Simulation summary

Q: What does r2SCAN meta-GGA give for hexagonal Tb3Pt2Cd3 (P-62m)?
A: The formation energy is -0.88 eV per atom.

Q: What does r2SCAN meta-GGA give for tetragonal Sc3TaH8 (I4/mmm)?
A: The formation energy is -0.63 eV per atom.

Task: estimate the r2SCAN meta-GGA result for ThAl4C4 (I4/m).
Answer: formation energy -0.33 eV per atom

Task: estimate the r2SCAN+rVV10 result for tetragonal Li2BaSiTe4 (I-42m).
Answer: formation energy -1.05 eV per atom